DFT results

We ran r2SCANh on Sc15Zn7YRaO32 (space group R3m, No. 160) and found that its atomic volume is 12.4 Å³/atom.
We ran DFT-r2SCAN on GaAuCo4Fe6 (space group P4/mmm, No. 123) and found that its atomic volume is 12.2 Å³/atom.
When Ta4Hf2LuN8 (space group P2/m, No. 10) is calculated with DFT-r2SCAN, the atomic volume is 11.8 Å³/atom.
We ran r2SCAN+rVV10 on ScYLaSrO5Cl (space group P4/nmm, No. 129) and found that its atomic volume is 15.5 Å³/atom.